Computed values

Formula & Case & Theory & Remark & Most stable charge state [e] \\
\hline
additional silver atom in the amorphous In$_{2}$O$_{3}$ matrix & E$_{F}$ = (E$_{VBM}$ + E$_{CBM}$)/2 & PBEsol on r2SCAN geometries & not checked against measurements; a learned potential made the glass & 2 \\